Calculated properties

Calculations on AuRuF$_{6}$ in R-3 with DFT-PBEsol (remark: not the ground state) yield a formation energy from the elements of -1.36 eV/atom.
Calculations on RhMg$_{2}$Sr in R3m with WC (remark: doubtful: it includes the strain energy of another functional's geometry) yield a formation energy from the elements of -0.21 eV/atom.
Calculations on BaAsO$_{3}$ in R3m with DFT-HSE06 yield a formation energy from the elements of -1.86 eV/atom.
Calculations on PdMoNb in P4/nmm with optB88-vdW (remark: doubtful: it includes the strain energy of another functional's geometry) yield a formation energy from the elements of -0.18 eV/atom.
Calculations on AlAuTi in F-43m with MACE-MPA-0 (machine-learned potential) yield a formation energy from the elements of -0.34 eV/atom.
Calculations on ZnAg$_{2}$Br$_{4}$ in I-4 with DFT-HSE06 yield a formation energy from the elements of -0.80 eV/atom.
Calculations on Sr3SSe2 in Immm with DFT (LDA) yield a formation energy from the elements of -2.19 eV/atom.
Calculations on YCaSe$_{2}$ in P4/mmm with RPA@r2SCAN yield a formation energy from the elements of -2.10 eV/atom.
Calculations on SrNa$_{2}$SbH in P4/mmm with DFT (LDA) yield a formation energy from the elements of -0.71 eV/atom.
With DFT (LDA), we obtain for ordered YIn$_{0.5}$Al$_{0.5}$N$_{2}$ in P3m1 a formation energy from the elements of -1.23 eV/atom.
With MACE-MPA-0 (machine-learned potential), we obtain for PtTa$_{7}$ in I4/mmm a formation energy from the elements of -0.17 eV/atom.
Calculations on ordered HgSe$_{0.25}$Te$_{0.75}$ in P-4m2 with DFT-r2SCAN yield a formation energy from the elements of -0.21 eV/atom.
With DFT-PBEsol, we obtain for NiCoHfSi$_{3}$ in R3m a formation energy from the elements of -0.57 eV/atom.
Calculations on ordered Ta$_{1.5}$Nb$_{0.5}$CN in Pmm2 with PET-OMat-S (machine-learned potential) yield a formation energy from the elements of -0.74 eV/atom.
Calculations on CdSrO2 in No. 166 with RPA@r2SCAN yield a formation energy from the elements of -2.13 eV/atom.
With r2SCAN+rVV10, we obtain for Co3In2Ge2 in Immm a formation energy from the elements of 0.09 eV/atom.
With MACE-MPA-0 (machine-learned potential), we obtain for Be$_{2}$SrP$_{2}$ in I4/mmm a formation energy from the elements of -0.70 eV/atom.
Calculations on ordered Hg$_{0.5}$Zn$_{0.5}$Se$_{0.875}$S$_{0.125}$ in P1 with MACE-MPA-0 (machine-learned potential) yield a formation energy from the elements of -0.46 eV/atom.
Calculations on AlWTi in I4mm with RPA@r2SCAN (remark: doubtful: it includes the strain energy of another functional's geometry) yield a formation energy from the elements of -0.10 eV/atom.
With PET-MAD-S 1.6 (machine-learned potential), we obtain for ordered InTe$_{0.75}$S$_{0.25}$ in Pm (remark: doubtful: it relaxed to a cell whose proportions differ from the given one's by over 8%) a formation energy from the elements of -0.47 eV/atom.
Calculations on Mg2RuInGa2 in C2/m with SevenNet-0 (machine-learned potential) yield a formation energy from the elements of -0.24 eV/atom.
Calculations on Na$_{2}$KPOS$_{3}$ in Cm with r2SCAN+D3(BJ)-ATM (remark: doubtful: it includes the strain energy of another functional's geometry) yield a formation energy from the elements of -1.48 eV/atom.
Calculations on Nb$_{2}$Sc$_{5}$O$_{12}$ in C2/m with BEEF-vdW yield a formation energy from the elements of -3.22 eV/atom.
With DFT-PBEsol, we obtain for InCdRhIr in F-43m a formation energy from the elements of -0.10 eV/atom.
With DFT-r2SCAN, we obtain for Zn$_{2}$PbCs$_{2}$Se$_{3}$S in Cm a formation energy from the elements of -1.04 eV/atom.
Calculations on ScCu2O4 in I41/a with vdW-DF2 (remark: doubtful: it includes the strain energy of another functional's geometry) yield a formation energy from the elements of -1.76 eV/atom.
Calculations on PtHfSrAs$_{2}$ in I-4m2 with DFT-PBEsol yield a formation energy from the elements of -0.97 eV/atom.
Calculations on GaSbTe3 in P21/m with DFT-r2SCAN yield a formation energy from the elements of -0.17 eV/atom.
Calculations on ZnCu$_{2}$GeTe$_{2}$S$_{2}$ in Fmm2 with DFT-HSE06 yield a formation energy from the elements of -0.38 eV/atom.
With MS2, we obtain for RhIrMo$_{2}$ in P4/mmm (remark: doubtful: it includes the strain energy of another functional's geometry) a formation energy from the elements of -0.25 eV/atom.
With DFT-PBEsol, we obtain for PbIrNb in F-43m a formation energy from the elements of -0.14 eV/atom.
Calculations on IrCdRbBr$_{4}$Cl$_{2}$ in C2 with DFT-HSE06 yield a formation energy from the elements of -1.09 eV/atom.